{"compound": "Ba2ZnAsP", "space_group": "Pmmn", "method": "r2SCAN+rVV10", "Pugh's ductility index (B/G)": 2.10, "longitudinal speed of sound [km s⁻¹]": 3.77, "transverse sound velocity [km s⁻¹]": 2.04, "average sound velocity [km s⁻¹]": 2.27, "TD [K]": 219, "κL,min [W/(m K)]": 0.46}
{"compound": "NaSrCrO4", "space_group": "P21/m", "method": "r2SCAN+U", "EFG tensor eigenvalue Vzz for Na [×10²¹ V/m²]": -1.05, "η of the EFG at Na": 0.73, "magnitude of the Na quadrupole coupling constant [MHz]": 2.65, "highest NQR transition frequency for Na [MHz]": 1.44, "EFG tensor eigenvalue Vzz for Sr [×10²¹ V/m²]": -6.18, "η of the EFG at Sr": 0.99}
{"compound": "Tl2Mn(H2P2O7)2·2H2O", "space_group": "#2", "method": "r2SCAN+U shifted to the HSE06 gap", "static refractive index n(0)": 1.63, "electronic dielectric constant": 2.65, "index of refraction at 589 nm": 1.64, "long-wavelength Δn": 0.034, "birefringence (λ = 589 nm)": 0.035, "Abbe number": 52}
{"compound": "CuPt3Ni2", "space_group": "#123", "method": "r²SCAN", "formation energy per atom [eV atom⁻¹]": -0.1}
{"compound": "NiPa2Si3", "space_group": "#25", "method": "r²SCAN", "density of states at the Fermi level with spin-orbit coupling [per eV per atom]": 1.12}
{"compound": "Y6PdSe2S3", "space_group": "C2/m", "method": "r²SCAN", "elastic stiffness constant C44 [GPa]": 74.8, "elastic stiffness constant C55 [GPa]": 34.9, "elastic stiffness constant C66 [GPa]": 36.4, "elastic stiffness constant C15 [GPa]": 15.2, "elastic stiffness constant C25 [GPa]": -13.5, "elastic stiffness constant C35 [GPa]": -9.1}
{"compound": "SnInSb", "space_group": "#8", "method": "HSE", "theoretical SOC-corrected band gap [eV]": 0.00}
{"compound": "NbOI2Cl", "space_group": "#5", "method": "r2SCAN+rVV10", "electron effective mass [m0]": 5.10}
{"compound": "Fe5Mo2SiB2", "space_group": "#127", "method": "r²SCAN", "minimum iron–boron bond distance d_min [angstrom]": 2.05, "minimum iron–silicon bond distance d_min [angstrom]": 2.37, "minimum molybdenum–boron bond distance d_min [angstrom]": 2.43}
{"compound": "Ti8ON3", "space_group": "#12", "method": "r²SCAN", "EFG tensor eigenvalue Vzz for O [×10²¹ V/m²]": -0.74, "η of the EFG at O": 0.07, "magnitude of the O quadrupole coupling constant [MHz]": 0.461, "highest NQR transition frequency for O [MHz]": 0.138}
{"compound": "RhRuScSi2", "space_group": "#119", "method": "r²SCAN", "magnitude of the Ru quadrupole coupling constant [MHz]": 28.9, "highest NQR transition frequency for Ru [MHz]": 8.66, "EFG tensor eigenvalue Vzz for Rh [×10²¹ V/m²]": 4.49, "η of the EFG at Rh": 0.00, "EFG tensor eigenvalue Vzz for Si [×10²¹ V/m²]": -0.98, "η of the EFG at Si": 0.19}
{"compound": "IrCo3", "space_group": "#187", "method": "r²SCAN", "450 nm reflectance [%]": 67, "550 nm reflectance [%]": 68, "633 nm reflectance [%]": 70, "650 nm reflectance [%]": 69}
{"compound": "CaCuBi2", "space_group": "P4/nmm", "method": "r2SCAN+rVV10", "unscreened Drude plasma energy [eV]": 4.86, "minimum unscreened plasma energy over polarizations [eV]": 3.02, "lowest plasmon energy ħω_pl [eV]": 13.39, "localised surface plasmon Q factor (−ε1/ε2) for 633 nm light": 0.93, "fraction of incident sunlight absorbed by an opaque specimen [%]": 36, "fraction of daylight transmitted by a 10-nm-thick film [%]": 57}
{"compound": "SnGaCuS4", "space_group": "#82", "method": "r²SCAN", "tin 5s band centre (filled states only, valence band top at zero) [eV]": -8.62, "5p-projected electron count per Sn site in the occupied bands": 1.9, "3p-projected electron count per S site in the occupied bands": 4.6, "sulfur 3p band centre (filled states only, valence band top at zero) [eV]": -3.25}
{"compound": "MoTa7", "space_group": "#47", "method": "r²SCAN", "ħω_p [eV]": 6.48, "rms Fermi velocity ⟨v_F²⟩^(1/2) [×10⁵ m/s]": 5.28, "ρ0λ product [×10⁻¹⁶ Ω m²]": 6.61, "smallest principal plasma frequency [eV]": 5.19, "ħω_p (max) [eV]": 7.98, "ρλ along the most favorable axis [×10⁻¹⁶ Ω m²]": 4.32}
{"compound": "InGeF7", "space_group": "#4", "method": "r2SCAN shifted to the HSE06 gap", "direct optical absorption onset E_onset at 1 μm⁻¹ [eV]": 5.92, "theoretical excess of the optical onset over the energy gap [eV]": 0.17, "direct optical absorption onset E_onset at 10 μm⁻¹ [eV]": 7.26, "direct contribution to the absorption coefficient at 589 nm [per μm]": 0.00, "ideal solar conversion efficiency of a 0.5 micron thick PV cell without phonon-assisted absorption [%]": 0.0}